Calculated properties

Task: estimate the GGA-PBEsol result for Al3Ga3PN5 (P1).
Answer: density 4.435 g cm⁻³, mean NN distance 1.942 Å, unit-cell parameter a 5.614 Å, b-axis lattice constant 5.627 Å, cell parameter along the c axis 5.640 Å and average distance between Ga and its 3 nearest neighbours 1.971 Å

Q: What does r²SCAN give for the (11-20) surface of InGaPSb (P3m1) (4.3 Å film)?
A: The EA is 3.81 eV.

Task: estimate the GGA-PBEsol result for the (010) surface of Al4AsSb3 (#8) (4.3 Å film).
Answer: theoretical band gap Eg 1.45 eV

Q: What does r²SCAN give for gallium on the platinum site (Ga_Pt) in Ir7Pt (#2) (1 in 4)?
A: The mean density of states in a window of roughly ±0.4 eV centred on EF is 0.926 states/eV per atom.

Q: What does r2SCAN+D3(BJ) give for Li3Cl2Br (I4/mmm)?
A: The bulk modulus is 35 GPa.

Q: What does EAM (force field) give for the (10-10) surface of NiCu2Al3 (P-3m1) (10.7 Å film)?
A: The E_surf is 1.35 J/m^2.

Q: What does GGA-PBEsol give for the (100) surface of Ag2S (#63) (4.7 Å film)?
A: The EA is 3.55 eV.
As measured, Ag2S (P21/c) has an electron affinity of 3.66 eV.

Task: estimate the DFT-LDA result for the (11-20) surface of Sn2SiGe3 (#156) (8.4 Å film, hydrogen-capped).
Answer: VBM depth below vacuum 4.42 eV

Task: estimate the GGA-PBEsol result for MnNiZn2 (#123).
Answer: magnetization M 0.67 μB per atom

Task: estimate the PBE+D3(BJ) result for a sheet of CuInP2Se6 (#163) (2 layers).
Answer: cleavage energy 0.30 J/m^2

Q: What does r2SCAN+D4 give for the (110) surface of cubic BP (6.4 Å film)?
A: The theoretical band gap Eg is 0.87 eV.
Experiment gives bulk BP (F-43m) a band gap of 2.1 eV.

Q: What does PBEsol+D3(BJ) give for a sheet of In4TeSe2S (#6) (1 layer)?
A: The theoretical minimum direct energy gap is 1.559 eV.

Task: estimate the HSE06@PBE result for a neutral vacancy on the silicon sublattice (V_Si) (site 1 of 2) in GeSi3O8 (#81) (24-atom cell).
Answer: theoretical maximum bandgap in the neighbourhood of the Fermi energy 2.670 eV, theoretical energy gap between occupied and unoccupied states 2.327 eV, net spin magnetisation per cell 4 μ_B and maximum atom-resolved spin moment 0.566 μ_B

Task: estimate the PBE+D3(BJ) result for Sn4Se3S5 (Cm).
Answer: average distance between Sn and its 6 nearest neighbours 2.635 Å

Task: estimate the SCC-DFTB (tight binding) result for the (0001) surface of 4H-Ag (P63/mmc) (16.7 Å film).
Answer: E_surf 1.07 J/m^2
Measurements on Ag (Fm-3m) find a mean surface energy of 1.14 J/m² (crystal-vapour).

Q: What does HSE06@PBE give for a sheet of SnGeSeTe (#6) (3 layers)?
A: The theoretical band gap Eg is 0.74 eV.

Task: estimate the MACE-MPA-0+D3(BJ) (machine-learned potential) result for the (110) surface of TaAs (#109) (4.9 Å film).
Answer: E_surf 2.05 J/m^2

Q: What does HSE06@PBE give for tellurium on the chlorine site (Te_Cl) (site 2 of 2) in CsRbO6Cl2 (#160) (1 in 6)?
A: The theoretical maximum bandgap in the neighbourhood of the Fermi energy is 4.331 eV, the theoretical energy gap between occupied and unoccupied states is 1.749 eV, the net spin magnetisation per cell is 1 μ_B and the maximum atom-resolved spin moment is 0.144 μ_B.

Q: What does PET-OMat-S (machine-learned potential) give for CoIrNi2Si4 (#11)?
A: The volume per atom is 12.8 Å³/atom.

Task: estimate the r²SCAN result for aluminum on the magnesium site (Al_Mg) in MgYTl (#189) (11.1% Al) (remark: doubtful).
Answer: mean density of states in a window of roughly ±0.4 eV centred on EF 0.316 states/eV per atom

Q: What does GGA-PBE give for Sn3GeC4 (#6)?
A: The mean density of states in a window of roughly ±0.4 eV centred on EF is 0.118 states/eV per atom and the mixing enthalpy with respect to R-3m GeC and R-3m SnC is 44.37 meV per atom.

Q: What does MACE-MPA-0 (machine-learned potential) give for the (100) surface of RuIrO4 (#113) (6.7 Å film)?
A: The E_surf is 1.58 J/m^2.

Q: What does GGA-PBEsol give for the (010) surface of Ga2S2Se (#9) (9.8 Å film)?
A: The EA is 4.51 eV.

Q: What does EAM (force field) give for the (110) surface of L10 CoNi (P4/mmm) (8.6 Å film)?
A: The E_surf is 2.76 J/m^2.